Simulation summary

* MgCeRu2O6 (R32), at 2 GPa: r2SCAN density of states within about 0.2 eV of the Fermi energy 0.400 states/eV per atom, degree of spin polarisation around EF -99.32 %, largest atomic spin magnetic moment 0.854 μ_B
* Gd2AuP2As (Pnma, #62): PBE+U lattice constant a 7.711 Å, length of lattice vector b 4.126 Å, cell length c 16.36 Å